Computed values

Compound; Case; Theory; Remark; Oxygen-17 quadrupolar coupling C_Q [MHz]
amorphous InGaZnO4; "O atom (bonded to 1 In, 2 Ga and 1 Zn; 3.45 Å from the defect) at interstitial H (charge +1; as a hydroxyl; nearest metals Zn at 2.2 Å, Zn at 2.4 Å, Zn at 2.7 Å, In at 2.7 Å and In at 2.9 Å)"; LAK on r2SCAN geometries; "such values missed their lab check; a learned potential made the glass"; -2.67